Crystal, Symmetry, Case, Method, Remark, Result
ZrSe3 (zirconium triselenide), Cmcm, -3% biaxial strain in the (010) plane, r2SCAN+rVV10, -, density of states within about 0.2 eV of the Fermi level 0.061 states/eV per atom
Sc3PtZn2 intermetallic, P-3m1, -, DFT (PBEsol), -, density of states within about 0.2 eV of the Fermi level 0.674 states/eV per atom
titanium tantalum cadmium carbide (Ti3TaCd2C2), P3m1, on the lattice of Ti3TaIn2C2, GAM, -, density of states within about 0.2 eV of the Fermi level 0.628 states/eV per atom
Ir3Fe3Cu2, Cmmm, -, HSE06 hybrid DFT, -, density of states within about 0.2 eV of the Fermi level 0.352 states/eV per atom; spin polarisation near the Fermi level -24.32 %; largest spin moment on one atom 3.561 μB
MAX-phase Zr2InN, -, +0.5% uniaxial strain along [0001], HSE06 hybrid DFT, -, "density of states within about 0.2 eV of the Fermi level 0.342 states/eV per atom; energy relative to the unstrained cell 0.251 meV/atom; uniaxial stress, positive in tension 0.812 GPa"
InLaAu2Zn2 intermetallic, C2/m, -, r2SCAN+SOC, -, density of states within about 0.2 eV of the Fermi level 0.486 states/eV per atom
gold tin antimonide (AuSnSb), P3m1, -, DFT-LDA, -, density of states within about 0.2 eV of the Fermi level 0.447 states/eV per atom; mean Fermi velocity 11.02 10⁵ m/s
ReCl6, P-31m, "+2% biaxial strain in the (0001) plane, other dimensions held", rev-vdW-DF2, -, "density of states within about 0.2 eV of the Fermi level 0.654 states/eV per atom; spin polarisation near the Fermi level 65.87 %; largest spin moment on one atom 0.770 μB; energy relative to the unstrained cell 1.290 meV/atom; mean in-plane stress, positive in tension 0.717 GPa"
yttrium cobalt fluoride (YCoF6), R-3, -, WC, "doubtful: the average over energy may be far from the value at the Fermi level itself, and can even change the other way", density of states within about 0.2 eV of the Fermi level 0.766 states/eV per atom
Pt4SiGe3, R3m, on the lattice of Sn4SiGe3, MS1, "doubtful: a control may not isolate what it is meant to, or may not be quite as described", density of states within about 0.2 eV of the Fermi level 0.297 states/eV per atom
α-molybdenum diboride, -, -, r2SCAN+D3(BJ), -, density of states within about 0.2 eV of the Fermi level 0.467 states/eV per atom; mean Fermi velocity 6.805 10⁵ m/s
iron silicide (Fe5Si), P-3m1, +0.5% biaxial strain in the (0001) plane, r2SCAN+rVV10, -, density of states within about 0.2 eV of the Fermi level 0.639 states/eV per atom; spin polarisation near the Fermi level -44.98 %; largest spin moment on one atom 2.666 μB
RuFe2ZnC, P4/mmm, at 5 GPa, r2SCAN meta-GGA, -, density of states within about 0.2 eV of the Fermi level 0.627 states/eV per atom; spin polarisation near the Fermi level -49.40 %; largest spin moment on one atom 2.353 μB
CoPdSi2, P21, -, r2SCAN meta-GGA, -, density of states within about 0.2 eV of the Fermi level 0.408 states/eV per atom
hafnium tantalum boride (Hf2TaB6), P6/mmm, -, DFT (PBEsol), -, density of states within about 0.2 eV of the Fermi level 0.188 states/eV per atom; shear modulus (Hill average) 236.2 GPa; Young's modulus (Hill average) 554.2 GPa; elastic constant C11 615.7 GPa; elastic constant C12 93.12 GPa; elastic constant C13 170.3 GPa
Cd2SnS2Te, P3m1, -, DFT-LDA, -, density of states within about 0.2 eV of the Fermi level 0.123 states/eV per atom